near-interface oxygen vacancy in a-SiO₂/a-InGaZnO₄, structural model 2, 2.3 Å into the amorphous InGaZnO4 from interface 1, total charge +2, reaction: H in the O vacancy + H on a nearby anion → the vacancy + H2; HISS (remark: one path at one site in one model; an end point may not be fully relaxed; may include a change elsewhere in the stack; no saddle lies above both ends; not checked against measurements); reverse barrier 0.00 eV
a regular O atom near the interface of amorphous HfO2 on amorphous InGaZnO4, 3.3 Å into the amorphous HfO2 from interface 2, total charge +1, reaction: O-H → H on another O, sought towards the channel's middle; r2SCAN (remark: one path at one site in one model; the products have a lower arrangement; not checked against measurements); reverse barrier 0.18 eV
clean silicon (001) surface with a 2×1 reconstruction, reaction GeH4(g) → GeH3* + H* (dissociative adsorption) at neighbouring atoms of two dimers in one row (bare Si and bare Si), lateral cell area of 2.36 nm²; rev-vdW-DF2//r²SCAN+rVV10 (remark: r2SCAN+rVV10 missed its lab check on barriers; other bonds change too; the product isn't quite the equation's); reverse barrier 1.53 eV
adsorbate-free rutile SnO₂(110), etch step CHF3(g) → CF2 (near the surface, with no covalent bond to it) + F (on 1 Sn) + H (on 1 O) (CHF3 breaking its C-F bond), 1.29 nm² slab model; RPBE//r²SCAN+rVV10 (remark: not checked against measurements; sensitive to the slab's thickness; the product is barely a minimum); reverse barrier 0.06 eV
an N dangling bond (backed by two Si) near the interface of Si2N2O on Si(001), 4.6 Å into the amorphous Si2N2O from interface 1, total charge 0, reaction: N• + H2 → N-H + H; HSE06 (remark: one path at one site in one model; not checked against measurements); reverse barrier 0.52 eV
threefold-coordinated Si atom with one dangling bond and three O neighbours, near the interface between SiO₂ and Si₀.₇₅Ge₀.₂₅(001) strained to the Si lattice, 3.6 Å into the amorphous SiO2 from interface 2, total charge 0, reaction: Si-H + H2O → Si-OH + H2; RPBE (remark: one path at one site in one model; the products have a lower arrangement; not checked against measurements); reverse barrier 1.80 eV; reaction energy ΔE_r (E_FS − E_IS) -0.39 eV
host-network oxygen near the interface of a-InGa₃Zn₂O₈ covered by a-HfO₂, 3.4 Å into the amorphous HfO2 from interface 1, total charge +1, reaction: O-H → H on another O, sought towards the channel's middle; HSE06 (remark: one path at one site in one model; an end point may not be fully relaxed; may include a change elsewhere in the stack; the path dips below its end; not checked against measurements); reverse barrier 0.79 eV; reaction energy ΔE_r (E_FS − E_IS) -0.17 eV
Si4O5N2 on Si(001), Si dangling bond (backed by three Si, a centre of the Pb family) near the interface, 0.9 Å into the Si from interface 1, total charge 0, reaction: Si-H + HF → Si-F + H2; r2SCAN (remark: one path at one site in one model; not checked against measurements); reverse barrier 1.96 eV
Mo(110) with a terrace Cl coverage of 3.6 nm⁻², etch step *MoCl3 + *Cl → MoCl4(g) (the Mo is an adatom, and takes Cl from the terrace), A = 1.12 nm² per surface cell; r²SCAN+rVV10 (remark: not checked against measurements; a structure isn't fully relaxed); E_TS − E_products(ads) 0.48 eV
otherwise H-terminated Si(110), reaction SiH3* + H* → SiH2* + H2(g) (elimination from an adsorbed fragment; the group's H leaves with the other site's H) at two bonded surface atoms (Ge-SiH3 and Ge-H), lateral cell area of 1.25 nm²; r²SCAN+rVV10 (remark: not checked against measurements; may be too high, as the path was followed without spin; the path's product lies well above the lowest); barrier for the back reaction of the adsorbed products 0.34 eV
hydroxylated α-cristobalite SiO₂(101) with 4.9 single silanols per nm², etch step (*O)Si(OH)3 + H2O(g) + H2O(g) → *OH + H2O(g) + Si(OH)4(g) (H2O breaking the last Si-O back bond, with a second H2O as the proton's relay; once the site has reacted with 2 H2O), A = 1.63 nm² per surface cell; ωB97M-V//r²SCAN+rVV10 with a CCSD(T) cluster correction (remark: r2SCAN+rVV10 missed its lab check on barriers; a higher saddle may lie on the way; the saddle covers only a later part of the step; the saddle covers only part of the step); E_TS − E_products(ads) 2.28 eV
oxygen vacancy (V_O) close to the interface between amorphous HfO₂ and amorphous In₂O₃, 1.6 Å into the amorphous In2O3 from interface 2, total charge 0, reaction: the O vacancy + H2 → 2 H on its cations; r2SCAN (remark: one path at one site in one model; may include a change elsewhere in the stack; not checked against measurements); reverse barrier 0.80 eV
SiO2 on Si(001), Si dangling bond (backed by three Si, a model of the Pb1 centre) near the interface, 0.6 Å into the Si from interface 2, total charge 0, reaction: Si-H + NH3 → Si-NH2 + H2; RPBE (remark: one path at one site in one model; an end point may not be fully relaxed; more than one step, with one saddle converged; not checked against measurements); reverse barrier 1.44 eV
GaN(0001), with OH on three in four of the top Ga atoms and H2O on the rest, etch step *Ga + *OH + HF(g) → *Ga-F + H2O(g) (HF turning OH into H2O), 1.05 nm² cell; RPBE//r²SCAN+rVV10 (remark: not checked against measurements; a higher saddle may lie on the way; the polar slab has an unscreened field; the saddle covers only a later part of the step; the saddle covers only part of the step; the surface is metastable, as it has a lower form); E_TS − E_products(ads) 0.00 eV
Si dangling bond with three Si back-bonds in the near-interface region of Si(001) covered by HfO₂, 0.6 Å into the Si from interface 1, the upper (001) face of Si against HfO2, total charge 0, reaction: Si-H → bare Si + H in a nearby bond; RPBE (remark: one path at one site in one model; the products have a lower arrangement; the same calculation in HSE06 missed its lab check); reverse barrier 0.46 eV; reaction energy ΔE_r (E_FS − E_IS) 1.68 eV
a regular O atom near the interface of amorphous Al2O3 on amorphous InGaZnO4, 3.8 Å into the amorphous InGaZnO4 from interface 1, total charge +1, reaction: O-H → H on another O, sought towards the channel's middle; HISS (remark: one path at one site in one model; not checked against measurements); reverse barrier 1.16 eV